YCuZnAsP (P3m1) by r2SCAN meta-GGA -> density 5.79 g/cm³, energy relative to the most stable decomposition products 25 meV per atom, cohesive energy E_c 3.99 eV per atom
half-Heusler GeNiTi by r2SCAN meta-GGA -> density 6.71 g/cm³, energy relative to the most stable decomposition products -140 meV per atom, cohesive energy E_c 5.15 eV per atom [measured: GeNiTi (NiTiSi type, Pnma): density 7.11 g/cm³ (293 K, X-ray density, X-ray diffraction)]
CuMnO3 (P-1) by r2SCAN+U -> density 5.69 g/cm³, energy relative to the most stable decomposition products 3 meV per atom
CuBe3AlO5 (P3m1) by r2SCAN meta-GGA -> density 4.10 g/cm³, energy relative to the most stable decomposition products 5 meV per atom, cohesive energy E_c 6.01 eV per atom
orthorhombic AsSScSe2 (Pnma) by r2SCAN+rVV10 -> density 4.27 g/cm³, energy relative to the most stable decomposition products 42 meV per atom, cohesive energy E_c 4.23 eV per atom
orthorhombic P4TaV (Pmc21) by r2SCAN meta-GGA -> density 6.48 g/cm³, energy relative to the most stable decomposition products 87 meV per atom, cohesive energy E_c 4.97 eV per atom, density of states at the Fermi level 0.26 per eV per atom
orthorhombic Cu2O4Sr (Fmmm) by r2SCAN+U -> density 4.75 g/cm³, energy relative to the most stable decomposition products 20 meV per atom
monoclinic B4Mn3W (P21/m) by r2SCAN meta-GGA -> density 8.91 g/cm³, energy relative to the most stable decomposition products 24 meV per atom, cohesive energy E_c 5.73 eV per atom, density of states at the Fermi level 0.23 per eV per atom
orthorhombic B8CrFe (P21212) by r2SCAN meta-GGA -> density 4.43 g/cm³, energy relative to the most stable decomposition products 13 meV per atom, cohesive energy E_c 5.92 eV per atom, density of states at the Fermi level 0.12 per eV per atom
half-Heusler TiPtSn (F-43m) by r2SCAN meta-GGA -> density 10.13 g/cm³, energy relative to the most stable decomposition products -257 meV per atom, cohesive energy E_c 5.45 eV per atom
orthorhombic Ru3Si2Y (Cccm) by r2SCAN+rVV10 -> density 7.90 g/cm³, energy relative to the most stable decomposition products 96 meV per atom, cohesive energy E_c 6.39 eV per atom, density of states at the Fermi level 0.73 per eV per atom
tetragonal MoO6Sr2V (P4/mmm) by r2SCAN meta-GGA -> density 5.78 g/cm³, energy relative to the most stable decomposition products 13 meV per atom, cohesive energy E_c 5.95 eV per atom, density of states at the Fermi level 0.27 per eV per atom
rhombohedral O12OsSm6 (R-3) by r2SCAN meta-GGA -> density 7.72 g/cm³, energy relative to the most stable decomposition products -3 meV per atom
YBeAl (P-6m2) by r2SCAN meta-GGA -> density 3.64 g/cm³, cohesive energy E_c 4.14 eV per atom, density of states at the Fermi level 0.242 per eV per atom
hexagonal Co3Fe3Ti2 (P-6m2) by r2SCAN meta-GGA -> density 7.44 g/cm³, energy relative to the most stable decomposition products 252 meV per atom, cohesive energy E_c 4.71 eV per atom, density of states at the Fermi level 0.82 per eV per atom
Co2V2O7 (P-1) by r2SCAN+U -> density 4.14 g/cm³, energy relative to the most stable decomposition products 22 meV per atom